DFT results

ordered Mg$_{0.5}$Zn$_{0.5}$O (Pmmn, orthorhombic) by MACE-MPA-0 (machine-learned potential) → heat of formation -2.13 eV per atom
Hf5 In3 (Cmmm, orthorhombic) by DFT-LDA (remark: doubtful: it includes the strain energy of another functional's geometry) → heat of formation -0.18 eV per atom
Ga6 Ir1 Se1 Te1 (P$\bar{6}$2m, hexagonal) by BEEF-vdW (remark: doubtful: it includes the strain energy of another functional's geometry) → heat of formation -0.14 eV per atom
Y3TaSe7 (Cmcm) by DFT-LDA (remark: doubtful: it includes the strain energy of another functional's geometry) → heat of formation -1.44 eV per atom
Al2 Au3 Ga1 Hf3 Zn3 (P$\bar{1}$, triclinic) by BEEF-vdW (remark: doubtful: it includes the strain energy of another functional's geometry) → heat of formation -0.33 eV per atom
C2 Fe1 Y2 (C2/m, monoclinic) by MS-PBEl (remark: doubtful: it includes the strain energy of another functional's geometry) → heat of formation -0.29 eV per atom
YFe2Al2 (I4/mmm), spins ferromagnetic by DFT (PBEsol) → heat of formation -0.22 eV per atom
In1 Sn4 Sr1 (Immm, orthorhombic) by WC (remark: doubtful: it includes the strain energy of another functional's geometry) → heat of formation -0.32 eV per atom
Al1 Ga1 Mg4 Pd2 (P$\bar{6}$m2, hexagonal) by PET-OMat-S (machine-learned potential) → heat of formation -0.50 eV per atom
NbV4Rh5 (P4/mmm) by AM05 (remark: doubtful: it includes the strain energy of another functional's geometry) → heat of formation -0.36 eV per atom
Sr2TeI2 (R-3m) by DFT-LDA → heat of formation -2.09 eV per atom
Ag12 W1 (Im$\bar{3}$, cubic) by optB88-vdW (remark: doubtful: it includes the strain energy of another functional's geometry) → heat of formation 0.35 eV per atom
Ag1 Sb2 Se4 (R$\bar{3}$m, rhombohedral) by r2SCAN+D3(BJ) → heat of formation -0.24 eV per atom
Mg1 Pd2 Zr1 (Fm$\bar{3}$m, cubic) by LAK → heat of formation -0.61 eV per atom
Fe14CoPd (I4/mmm) by MACE-MPA-0 (machine-learned potential) → heat of formation 0.02 eV per atom
Y3Sc2GaN6 (Pmm2) by MACE-MPA-0 (machine-learned potential) → heat of formation -1.43 eV per atom